La on Ta's site in amorphous Ta36Si14N50, mean over sites by RPBE on r2SCAN geometries (remark: not checked against measurements; a learned potential made the glass; only 1 site gave a value) -> substitution energy (against bulk La and bulk Ta) -0.90 eV
B in place of one Rh atom 5.2 Å below the Rh(110) surface, B relaxes off the site by RPBE on rescaled rev-vdW-DF2 geometries (remark: the same calculation in rev-vdW-DF2 missed its lab check on pure metals) -> substitution energy (B taken from gaseous BH3 minus 3/2 H2, Rh returned to solid Rh) 0.02 eV
substitutional Mn impurity at a lattice site 4.4 Å beneath the (111) surface of Ir by BEEF-vdW on rescaled rev-vdW-DF2 geometries (remark: the same calculation in rev-vdW-DF2 missed its lab check on pure metals) -> substitution energy (Mn taken from a free Mn atom, Ir returned to solid Ir) -3.96 eV
Al-terminated Al₃Ta(110) with one Ta atom 4.0 Å below the surface replaced by Ni by RPBE on rescaled rev-vdW-DF2 geometries (remark: the same calculation in rev-vdW-DF2 missed its lab check on pure metals) -> substitution energy (Ni taken from ferromagnetic solid Ni, Ta returned to solid Ta) 0.75 eV
substitutional Zr impurity at a lattice site 2.1 Å beneath the (110) surface of Mo by rev-vdW-DF2 (remark: this method missed its lab check on pure metals) -> substitution energy (Zr taken from solid Zr, Mo returned to solid Mo) -0.18 eV, segregation energy (from the like site 4.4 Å deep, negative if this site is favored) 0.07 eV
Br in place of one Ni atom 5.0 Å below the Ni/Si-terminated NiSi(010) surface, axes b < a < c by rev-vdW-DF2 (remark: this method missed its lab check on pure metals; metastable, as a structure with a displaced host atom lies lower) -> substitution energy (Br taken from gaseous HBr minus ½ H2, Ni returned to ferromagnetic solid Ni) 5.43 eV
B in place of one Cu atom in the top plane of the Cu(111) surface by RPBE on rescaled rev-vdW-DF2 geometries (remark: the same calculation in rev-vdW-DF2 missed its lab check on pure metals) -> substitution energy (B taken from gaseous BH3 minus 3/2 H2, Cu returned to solid Cu) 0.74 eV, segregation energy (from the like site 4.1 Å deep, negative if this site is favored) -0.32 eV
Al/Rh-terminated RhAl(110) with one Al atom 2.2 Å below the surface replaced by As by r2SCAN+rVV10 on rescaled rev-vdW-DF2 geometries (remark: the same calculation in rev-vdW-DF2 missed its lab check on pure metals) -> substitution energy (As taken from gaseous AsH3 minus 3/2 H2, Al returned to solid Al) 1.56 eV, segregation energy (from the like site 4.3 Å deep, negative if this site is favored) -0.61 eV
substitutional Cu on the Ta site in amorphous Ta₇₅Si₂₅, avg. over sites by DFT-r2SCAN (remark: not checked against measurements; a learned potential made the glass) -> substitution energy (against bulk Cu and bulk Ta) 0.47 eV
tantalum replacing one host atom in the outermost plane of the aluminum (111) surface by r2SCAN+rVV10 on rescaled rev-vdW-DF2 geometries (remark: the same calculation in rev-vdW-DF2 missed its lab check on pure metals) -> substitution energy (Ta taken from solid Ta, Al returned to solid Al) -0.09 eV, segregation energy (from the like site 4.7 Å deep, negative if this site is favored) 0.86 eV
single C-for-Ru substitution in the terminating Al/Ru plane of RuAl(110), C does not stay on-site when relaxed by r2SCAN+rVV10 on rescaled rev-vdW-DF2 geometries (remark: the same calculation in rev-vdW-DF2 missed its lab check on pure metals; the slab may have a lower magnetic state) -> substitution energy (C taken from gaseous CH4 minus 2 H2, Ru returned to solid Ru) 2.62 eV, segregation energy (from the like site 4.2 Å deep, negative if this site is favored) -1.72 eV
substitutional Zn impurity at a lattice site 4.6 Å beneath the (10-10) surface of Ru by r2SCAN+rVV10 on rescaled rev-vdW-DF2 geometries (remark: the same calculation in rev-vdW-DF2 missed its lab check on pure metals) -> substitution energy (Zn taken from solid Zn, Ru returned to solid Ru) 0.43 eV
Al-terminated Al₃Ti(110) with one Ti atom 1.3 Å below the surface replaced by B, B does not stay on-site when relaxed by rev-vdW-DF2 (remark: this method missed its lab check on pure metals; metastable, as a structure with a displaced host atom lies lower) -> substitution energy (B taken from gaseous BH3 minus 3/2 H2, Ti returned to solid Ti) 2.06 eV, segregation energy (from the like site 4.0 Å deep, negative if this site is favored) 0.02 eV
IrAl(110) slab with one O atom substituted at the Ir site 4.4 Å below its Al/Ir-terminated surface, O does not stay on-site when relaxed by BEEF-vdW on rescaled rev-vdW-DF2 geometries (remark: the same calculation in rev-vdW-DF2 missed its lab check on pure metals) -> substitution energy (O taken from gaseous H2O minus H2, Ir returned to solid Ir) 2.57 eV
one Sn atom replacing one Si atom 4.4 Å under the Si-terminated (111) face of TiSi₂ in the C54 structure, axis convention a < b < c by rev-vdW-DF2 (remark: this method missed its lab check on pure metals; the clean surface is partly reconstructed) -> substitution energy (Sn taken from solid α-Sn, Si returned to solid Si) 1.30 eV
Si-terminated Mo₃Si(110) surface with one Si atom at 3.2 Å depth replaced by W by r2SCAN+rVV10 on rescaled rev-vdW-DF2 geometries (remark: the same calculation in rev-vdW-DF2 missed its lab check on pure metals) -> substitution energy (W taken from solid W, Si returned to solid Si) 2.31 eV
As in place of one Mo atom 1.2 Å below the Si-terminated hexagonal MoSi2(10-11) surface, As relaxes off the site by r2SCAN+rVV10 on rescaled rev-vdW-DF2 geometries (remark: the same calculation in rev-vdW-DF2 missed its lab check on pure metals; a host atom moved far off its site; metastable, as the impurity lies lower away from the site) -> substitution energy (As taken from gaseous AsH3 minus 3/2 H2, Mo returned to solid Mo) 1.09 eV, segregation energy (from the like site 4.6 Å deep, negative if this site is favored) -3.51 eV
H in place of one Si atom 1.5 Å below the Si-terminated CoSi2(111) surface, H sits at the side of the vacancy, whose formation is included by BEEF-vdW on rescaled rev-vdW-DF2 geometries (remark: the same calculation in rev-vdW-DF2 missed its lab check on pure metals; the thin clean slab is slightly more stable with its upper planes slid; metastable, as the impurity lies lower away from the site) -> substitution energy (H taken from gaseous ½ H2, Si returned to solid Si) 2.26 eV, segregation energy (from the like site 6.1 Å deep, negative if this site is favored) 0.09 eV
substitutional As on the Rh site 0.8 Å below the Si-terminated (011) surface of MnP-type RhSi, arsenic atom shifts off its nominal site on relaxing, crystal axes b < a < c by r2SCAN+rVV10 on rescaled rev-vdW-DF2 geometries (remark: the same calculation in rev-vdW-DF2 missed its lab check on pure metals; metastable, as the impurity lies lower away from the site) -> substitution energy (As taken from gaseous AsH3 minus 3/2 H2, Rh returned to solid Rh) 1.27 eV
Si-terminated TaSi₂(10-12) surface with one Si atom at 0.4 Å depth replaced by Ta by RPBE on rescaled rev-vdW-DF2 geometries (remark: the same calculation in rev-vdW-DF2 missed its lab check on pure metals) -> substitution energy (Ta taken from solid Ta, Si returned to solid Si) 1.86 eV, segregation energy (from the like site 4.2 Å deep, negative if this site is favored) 0.09 eV
one copper atom incorporated on the silicon sublattice in the outermost plane of the silicon-terminated (10-12) face of NbSi₂ by rev-vdW-DF2 (remark: this method missed its lab check on pure metals; metastable, as the impurity lies lower away from the site) -> substitution energy (Cu taken from solid Cu, Si returned to solid Si) 1.65 eV, segregation energy (from the like site 4.1 Å deep, negative if this site is favored) 0.15 eV
one oxygen atom incorporated on the scandium sublattice in the outermost plane of the scandium-terminated (010) face of ScSi, axes c < a < b, O relaxes off the site by r2SCAN+rVV10 on rescaled rev-vdW-DF2 geometries (remark: the same calculation in rev-vdW-DF2 missed its lab check on pure metals; run without spin, though it may be magnetic; metastable, as the impurity lies lower away from the site) -> substitution energy (O taken from gaseous H2O minus H2, Sc returned to solid Sc) 1.27 eV, segregation energy (from the like site 4.8 Å deep, negative if this site is favored) -1.06 eV
B in place of one N atom 4.3 Å below the TiN(100) surface by BEEF-vdW on rescaled rev-vdW-DF2 geometries (remark: the same calculation in rev-vdW-DF2 missed its lab check on pure metals) -> substitution energy (B taken from gaseous BH3 minus 3/2 H2, N returned to gaseous NH3 minus 3/2 H2) 0.59 eV
Ga_Si in CsCl-type RuSi(110) (Ru/Si termination, site depth 4.2 Å) by BEEF-vdW on rescaled rev-vdW-DF2 geometries (remark: the same calculation in rev-vdW-DF2 missed its lab check on pure metals) -> substitution energy (Ga taken from gaseous GaH3 minus 3/2 H2, Si returned to solid Si) -0.86 eV
substitutional Ir on the Ta site in amorphous Ta₃₆Si₁₄N₅₀, avg. over sites by DFT-r2SCAN (remark: not checked against measurements; a learned potential made the glass; only 1 site gave a value) -> substitution energy (against bulk Ir and bulk Ta) 1.57 eV
zinc replacing one host atom in the outermost plane of the tungsten (110) surface by r2SCAN+rVV10 on rescaled rev-vdW-DF2 geometries (remark: the same calculation in rev-vdW-DF2 missed its lab check on pure metals) -> substitution energy (Zn taken from solid Zn, W returned to solid W) -0.14 eV, segregation energy (from the like site 4.4 Å deep, negative if this site is favored) -1.33 eV
substitutional Ag on the W site in amorphous W₂N, avg. over sites by PBEsol on r2SCAN geometries (remark: not checked against measurements; a learned potential made the glass) -> substitution energy (against bulk Ag and bulk W) 1.31 eV
substitutional Pt at the Ti site 4.2 Å below the Al-terminated γ-TiAl(110) surface, reference cell for Miller indices: 4 atoms by rev-vdW-DF2 (remark: this method missed its lab check on pure metals) -> substitution energy (Pt taken from solid Pt, Ti returned to solid Ti) -0.84 eV
Zn in place of one Ni atom 0.7 Å below the Si-terminated NiSi2(111) surface, Zn relaxes off the site by rev-vdW-DF2 (remark: this method missed its lab check on pure metals) -> substitution energy (Zn taken from solid Zn, Ni returned to ferromagnetic solid Ni) 1.88 eV, segregation energy (from the like site 3.8 Å deep, negative if this site is favored) -1.07 eV
In in place of one Nb atom 4.6 Å below the Nb(110) surface by r2SCAN+rVV10 on rescaled rev-vdW-DF2 geometries (remark: the same calculation in rev-vdW-DF2 missed its lab check on pure metals) -> substitution energy (In taken from gaseous InH3 minus 3/2 H2, Nb returned to solid Nb) -2.48 eV
substitutional Cu on the Zr site in amorphous ZrB₂, avg. over sites by DFT-r2SCAN (remark: not checked against measurements; a learned potential made the glass) -> substitution energy (against bulk Cu and bulk Zr) 2.54 eV
Al₃Sc(111) slab with one Zr atom substituted at the Sc site 2.6 Å below its Al/Sc-terminated surface by rev-vdW-DF2 (remark: this method missed its lab check on pure metals) -> substitution energy (Zr taken from solid Zr, Sc returned to solid Sc) -0.18 eV, segregation energy (from the like site 4.9 Å deep, negative if this site is favored) -0.02 eV